* AlPO4 in I-4, at 8 GPa: GW (G0W0@PBEsol) computed energy gap 9.4 eV [expt.: AlPO4 (phase not stated) at ambient pressure: optical gap 8.1 eV]
* ZnO in F-43m, +1.5% biaxial strain in the (111) plane: HSE06@PBE computed energy gap 2.4 eV [expt.: unstrained ZnO (zinc blende, F-43m): band gap 3.27 eV]